DFT results

optB86b-vdW on r²SCAN geometries predicts that the point defect Cr_Ta in Ta4N5 in #87 (chemical potentials bounded by the elemental phases or spontaneous vacancy formation, competing compounds not considered) (remark: not checked against measurements) has a defect formation energy of dissolved Cr, Ta-rich chemical potentials, bulk Cr reference of 1.87 eV and a defect formation energy of dissolved Cr, N-rich chemical potentials, bulk Cr reference of -0.69 eV.